| Compound | Symmetry | System | Method | Remark | Surface energy [J/m²] |
|---|---|---|---|---|---|
| trigonal MgRh3In2 | P-3m1 | (10-10) surface plane, 15.5 Å slab | hybrid DFT (HSE06) | doubtful: it includes the strain energy of another functional's geometry | 1.9 |
| monoclinic BaAuSbSe3 | P21/m | (010) surface plane, 4.1 Å slab | rev-vdW-DF2 | doubtful: it includes the strain energy of another functional's geometry | 0.4 |